First-principles data

1. aqueous cleavage of the Si-F bond of Si(OSiH3)3-F (a cluster model of fluorinated SiO2) by HO2⁻ (keeping its O-O bond), associative attack at 1 molar etchant, with 3 more water molecules included explicitly: ωB97M-V/SMD//B3LYP-D4 (remark: this method missed its lab check; the vibrations don't confirm a saddle) Gibbs energy of the first transition state relative to the separated reactants (Si-O forms, 25 °C) 25.8 kJ/mol
2. hexafluoroacetylacetone (enol) adsorbed on TiN(111), with a full layer of NH in the places of the next N, coverage 1.08 per nm², intact: r2SCAN+rVV10 (remark: not checked against measurements; an idealized termination; a bond of the surface opens) adsorption energy (negative if bound) -1.05 eV
3. single H trapped at an O vacancy in amorphous In–Zn–O with an In:Zn cation ratio of 1:1, site-averaged, N = 4, first shell 3 In + 1 Zn, E<sub>C</sub> − E<sub>F</sub> = 0, w.r.t. ½O<sub>2</sub> and ½H<sub>2</sub>: HSE06 hybrid DFT (remark: a learned potential made the glass; not checked against measurements) formation energy (charge +1) 2.70 eV
4. single Cu adatom at a close-packed step on Cu(100) with 50% Sn in the edge row, at every other site: transition-state theory on r2SCAN+rVV10 (remark: this method missed its lab check on barriers; the adatom is metastable, as it's lower once it enters or rearranges the surface; the added element's arrangement is assumed) rate per path of hopping on the terrace (25 °C) 120 s⁻¹, rate per path of hopping on the terrace (100 °C) 15000 s⁻¹, rate per path of hopping on the terrace (250 °C) 3.8e+06 s⁻¹, rate per path of hopping on the terrace (400 °C) 8.1e+07 s⁻¹